formation of Al(N(CH3)2)* and Cl* from Al(N(CH3)2)Cl* on the NiAl(110) surface terminated by aluminum and nickel | rev-vdW-DF2 | Al-Cl distance in the transition state (breaking bond) 3.07 Å | magnitude of the transition state's imaginary frequency (rigid slab) 45 cm-1 | net Bader charge on the adsorbate in the transition state 0.18 e | zero-point correction to the forward barrier -0.04 eV
elementary step Al(CH3)2ClF* + * → Al(CH3)2F* + Cl* on RuAl(100) with Al termination | rev-vdW-DF2 | Al-Cl distance in the transition state (breaking bond) 3.30 Å | magnitude of the transition state's imaginary frequency (rigid slab) 29 cm-1 | net Bader charge on the adsorbate in the transition state -1.19 e | zero-point correction to the forward barrier -0.01 eV
the reaction Al(N(CH3)2)Cl* → Al(N(CH3)2)* + Cl* on Al-terminated θ-CuAl2(001) | rev-vdW-DF2 (remark: the surface itself rearranges) | Al-Cl distance in the transition state (breaking bond) 4.05 Å | magnitude of the transition state's imaginary frequency (rigid slab) 58 cm-1 | zero-point correction to the forward barrier -0.02 eV
Al(CH3)3Cl* dissociation to Al(CH3)3* + Cl* on the RhAl(110) surface exposing both Al and Rh | rev-vdW-DF2 | Al-Cl distance in the transition state (breaking bond) 3.32 Å | magnitude of the transition state's imaginary frequency (rigid slab) 74 cm-1 | net Bader charge on the adsorbate in the transition state -0.32 e | zero-point correction to the forward barrier -0.01 eV
the reaction AlHCl* → AlH* + Cl* on Al-terminated γ-TiAl(110) | rev-vdW-DF2 | Al-Cl distance in the transition state (breaking bond) 3.40 Å | magnitude of the transition state's imaginary frequency (rigid slab) 51 cm-1 | net Bader charge on the adsorbate in the transition state -0.98 e | zero-point correction to the forward barrier -0.03 eV
AlH3Cl* dissociation to AlH3* + Cl* on the IrAl(110) surface exposing both Al and Ir | rev-vdW-DF2 | Al-Cl distance in the transition state (breaking bond) 4.83 Å | magnitude of the transition state's imaginary frequency (rigid slab) 57 cm-1 | net Bader charge on the adsorbate in the transition state 0.43 e | zero-point correction to the forward barrier -0.03 eV
Al(CH3)Cl(a) → Al(CH3)(a) + Cl(a) on the Co(0001) facet | rev-vdW-DF2 | Al-Cl distance in the transition state (breaking bond) 2.39 Å | magnitude of the transition state's imaginary frequency (rigid slab) 5 cm-1 | net Bader charge on the adsorbate in the transition state 0.49 e | zero-point correction to the forward barrier 0.00 eV
cleavage of one Al–Cl bond in adsorbed Al(CH3CH(CH3)O)Cl2 to give adsorbed Al(CH3CH(CH3)O)Cl and Cl on Al-terminated Al3Ti(110) | rev-vdW-DF2 | Al-Cl distance in the transition state (breaking bond) 3.18 Å | magnitude of the transition state's imaginary frequency (rigid slab) 62 cm-1 | net Bader charge on the adsorbate in the transition state -1.43 e | zero-point correction to the forward barrier -0.01 eV